Crystal & Space group & System & Method & Cell volume per atom [A^3/atom] \\
\hline
orthorhombic GeSi3O8 & Cmmm, No. 65 & -0.5% (001) biaxial strain & rigid-ion Morse (force field) & 8.6 \\